First-principles data

Calculations on HfPtRuSb2Ti [No. 9] (+0.8% uniaxial strain parallel to [010]) with r²SCAN yield a longest Ti–neighbour distance in the first coordination sphere of 3.228 Å and an average transverse strain of -0.243 %. With r²SCAN, we obtain for CrB-type NiB a bulk modulus B$_0$ of 276 GPa. Calculations on Tl$_2$Ga$_2$S$_3$Se [R3m, #160] with HISS yield a calculated band gap of 1.09 eV. With r²SCAN, we obtain for HfIrGe [P-6m2, #187] an atomic volume of 16.5 Å³/atom. Calculations on Mo$_2$Si [P-3m1, #164] with MS2 yield a formation energy of 0.03 eV atom⁻¹. Calculations on ZrScRh$_{10}$ [C2/m, #12] with GGA-PBEsol yield a formation energy of -0.39 eV atom⁻¹. Calculations on Sc$_2$InAlN$_4$ [C2/m, #12] (under uniaxial strain of -2.4% in the [100] direction, other dimensions fixed) with BEEF-vdW yield a total energy per atom referenced to zero strain of 8.092 meV/atom and a stress along the uniaxial loading direction (positive for tension) of -9.530 GPa. Calculations on TiCo3Ga4 [P4/mmm] with MACE-MPA-0 (machine-learned potential) yield a Voigt–Reuss–Hill shear modulus of 71.94 GPa, a Hill-averaged Young's modulus of 186.9 GPa, an elastic stiffness coefficient c$_{11}$ of 206.9 GPa, an elastic stiffness coefficient c$_{12}$ of 123.0 GPa, an elastic stiffness coefficient c$_{13}$ of 126.4 GPa and an elastic stiffness coefficient c$_{33}$ of 230.6 GPa.